According to PBE, Pt2Si (I4/mmm) (at 2.5 GPa) has a resistivity times mean free path, ρλ (in the basal plane) of 17.42 10⁻¹⁶ Ω m² and a resistivity times mean free path, ρλ (along c) of 6.342 10⁻¹⁶ Ω m². At the PBE level, yuanjiangite (AuSn) shows a resistivity times mean free path, ρλ (in the basal plane) of 10.75 10⁻¹⁶ Ω m² and a resistivity times mean free path, ρλ (along c) of 12.66 10⁻¹⁶ Ω m². According to PBEsol, L11 PtCu (R-3m) has a resistivity times mean free path, ρλ (in the basal plane) of 6.521 10⁻¹⁶ Ω m² and a resistivity times mean free path, ρλ (along c) of 14.54 10⁻¹⁶ Ω m². According to PBE+D3(BJ), TaSe2 (R3m) (on the lattice of TaS2) has a resistivity times mean free path, ρλ (in the basal plane) of 10.98 10⁻¹⁶ Ω m² and a resistivity times mean free path, ρλ (along c) of 58.07 10⁻¹⁶ Ω m².